First-principles data

1. K4VF6 in R-3c: r²SCAN+U m_e* 0.60 m0